Simulation summary

Calculations on CaYOs$_{4}$ (space group F-43m, cubic) with r2SCAN meta-GGA yield a density of 13.76 g/cm³, an energy above competing phases of 86 meV/atom, a cohesive energy of 6.52 eV/atom and a states at Fermi level of 0.96 per eV per atom.
With r2SCAN meta-GGA, we obtain for CaPa$_{2}$N$_{4}$ (space group P2/m, monoclinic) a density of 7.45 g/cm³, an energy above competing phases of 206 meV/atom and a cohesive energy of 6.47 eV/atom.